Q: What does r2SCAN give for AuGaMg3 (#12)?
A: The Re εr at 633 nm wavelength is -12 and the imaginary permittivity ε″ at 633 nm is 20.

Q: What does r2SCAN give for Ga3Zn13 (#38)?
A: The Re εr at 633 nm wavelength is 2.0 and the imaginary permittivity ε″ at 633 nm is 20.

Task: estimate the r2SCAN+rVV10 result for PtRh2Te6 (#162).
Answer: Re εr at 633 nm wavelength -0.28 and imaginary permittivity ε″ at 633 nm 22

Task: estimate the r2SCAN result for Mg2Ni2Zn (P4/mbm).
Answer: Re εr at 633 nm wavelength -0.50 and imaginary permittivity ε″ at 633 nm 17

Q: What does r2SCAN give for CaLaAgIn (F-43m)?
A: The Re εr at 633 nm wavelength is -1.1 and the imaginary permittivity ε″ at 633 nm is 20.

Task: estimate the r2SCAN result for Co6IrRh (#187).
Answer: Re εr at 633 nm wavelength -5.6 and imaginary permittivity ε″ at 633 nm 38

Task: estimate the r2SCAN result for BaSrSn6 (P-6m2).
Answer: Re εr at 633 nm wavelength -0.20 and imaginary permittivity ε″ at 633 nm 24

Task: estimate the r2SCAN result for Mg3IrAl3Si2 (P-62m).
Answer: Re εr at 633 nm wavelength 9.1 and imaginary permittivity ε″ at 633 nm 21